Task: estimate the TM result for intermetallic Fe5CoRh2 [I4/mmm] (remark: doubtful: it includes the strain energy of another functional's geometry).
Answer: formation energy 0.0 eV per atom